CaZnCd2O4 in P-42m
functional: LDA
electron effective mass m*: 0.22 m₀

TiVO4 in Cmmm, neutral vanadium monovacancy (v_V), supercell of 24 atoms
functional: PBEsol
density of states N(E) averaged over approximately E_F ± 0.4 eV: 0.213 states/eV per atom
total spin moment per cell: 0.001 μB
maximum site-projected spin moment: 0.000 μB

1T-TaS2
functional: LDA
density of states N(E) averaged over approximately E_F ± 0.2 eV: 0.452 states/eV per atom
average Fermi velocity: 5.762 10⁵ m/s

PbSnSe2 in R-3m
functional: PBE
calculated ε(lowest unoccupied) − ε(highest occupied): 0.030 eV

HfNb2TiSi4 in R3m, neutral Nb monovacancy (V_Nb) (site 1 of 2), supercell of 32 atoms
functional: r²SCAN
avg. 1NN radial relaxation around the defect (+ outward, − inward): -0.164 angstrom
maximum atomic displacement in the host lattice: 0.193 angstrom

WS2, neutral S-on-W antisite (S_W) in a sheet, 36-atom supercell, W-rich conditions
functional: PET-OMat-S (machine-learned potential)
formation energy: 7.07 eV

CsAlSO in Imma
functional: MACE-MPA-0 (machine-learned potential)
bulk modulus B: 44 GPa

ZrTiO4 in P2_1
functional: PBE
remark: doubtful: it includes the strain energy of another functional's geometry
formation energy from the elements: -3.18 eV/atom
lab value: ZrTiO4 (Pbcn): formation enthalpy -2024.1 kJ/mol (298 K)

Ti3Cr2MoN6 in P-6
functional: PET-OMat-S (machine-learned potential)
elastic constant C44: 115.4 GPa
highest phonon frequency at q = 0 for the cell used in the calculation: 699.9 1/cm
TiMoN2–TiCrN2 mixing energy (P-6 endmembers as reference): -5.621 meV per atom

Zr4CN3 in Pmmm, neutral N monovacancy (V_N) (site 1 of 2), vs. pure elements, 32 atoms/cell
functional: LDA
remark: doubtful: it includes the strain energy of another functional's geometry
formation energy: 3.86 eV

Ac, thin (110)-oriented layer, thickness: approx. 10 Å
functional: PBEsol
a: 3.910 angstrom
unit-cell parameter b: 5.530 angstrom
mean nearest-neighbour (NN) spacing: 3.818 angstrom
out-of-plane distance between the outermost atoms: 7.625 angstrom

HfZrO4 in P-4m2, neutral Zr vacancy, 48-atom cell, from the pure elements
functional: r²SCAN
formation energy: 16.91 eV

TiMoS4 in P-6m2, Hf-for-Ti substitution (Hf_Ti), 1-in-4 replacement
functional: r2SCAN+D3(BJ)
a: 3.268 angstrom
length of lattice vector c: 12.18 angstrom
mean dopant–neighbour distance over the 6 closest atoms: 2.484 angstrom
ΔV/V (per-atom volumes): 1.875 %

CoAl7 in P-1, Ni-for-Co substitution (Ni_Co), 1-in-4 replacement
functional: PBE
remark: doubtful: it includes the strain energy of another functional's geometry
substitutional energy: -0.20 eV

Cd3Hg3Se2STe3 in Cm, neutral Te-on-Hg antisite (Te_Hg) (site 2 of 2), supercell of 36 atoms
functional: PBEsol
avg. 1NN radial relaxation around the defect (+ outward, − inward): 0.098 angstrom
maximum atomic displacement in the host lattice: 0.307 angstrom

CsTiCl3 in Pm-3m
functional: PBEsol
remark: not the ground state
net magnetic moment μ: 0.40 μB/atom

AlSb, thin (110)-oriented layer, t ≈ 9 Å, outermost Sb atoms replaced with As
functional: HSE06@PBE
calculated band gap E_g: 1.52 eV

Zn4SeS3 in P-43m, Ga substituting for Zn, 1 in 16
functional: LDA
calculated largest energy gap near the Fermi level: 1.306 eV
calculated ε(lowest unoccupied) − ε(highest occupied): 0.000 eV

cubic perovskite CaTiO3
functional: LDA
polycrystalline P-wave velocity: 9.531 km/s
S-wave velocity of the polycrystalline material: 5.465 km/s
Θ_D (elastic): 811.0 K
lab value: CaTiO3 (Pnma): Debye temperature 750 K; CaTiO3 (orthorhombic, Pnma): longitudinal speed of sound 8.84 km/s (polycrystal); CaTiO3 (perovskite, Pnma): transverse speed of sound 5.07 km/s (isotropic aggregate value)

PtSeTe in P-3m1
functional: PBE
density of states N(E) averaged over approximately E_F ± 0.2 eV: 0.383 states/eV per atom

Sn2GeSiO8 in P2, Al-for-Ge substitution (Al_Ge), 1-in-4 replacement
functional: r2SCAN+D3(BJ)
remark: doubtful: it includes the strain energy of another functional's geometry
substitutional energy: -1.64 eV

Sn2Ge3Si3 in Cm
functional: PBE
bulk modulus B: 57 GPa

W2NiAl5 in P4/mmm, neutral Al-on-W antisite (Al_W) (next to 8 Al and 4 Ni), vs. pure elements, 32 atoms/cell
functional: PBE
remark: doubtful: it includes the strain energy of another functional's geometry
formation energy: -0.02 eV

tetragonal BaTiO3 in P4mm
functional: PBE
a: 3.985 angstrom
length of lattice vector c: 4.203 angstrom
density: 5.801 g/cm^3
mean nearest-neighbour (NN) spacing: 2.086 angstrom
mean separation ⟨d⟩ between barium and its 12 closest neighbors: 2.874 angstrom
lab value: a = 4.01 Å, density 5.9 g/cm³